With PBEsol ΔSCF on r²SCAN+rVV10 geometries, we obtain for a surface Mo atom (bonded to 2 O and 10 Mo, and to O of the adsorbate; 1.1 Å below the adsorbate-free surface's top heavy atom) beside intact adsorbed W(CO)6 on 0.5 ML O(3-fold hollow)/Mo(110)-(2×1) (θ = 0.89 nm⁻²) (remark: its lab check passed, but had no case like this; at best metastable, as a reacted form is lower) a Mo 3d5/2 BE (vs. EF, one-point calibration to experiment) of 228.24 eV and a Mo 3d5/2 binding energy shift relative to the substrate peak of 0.35 eV.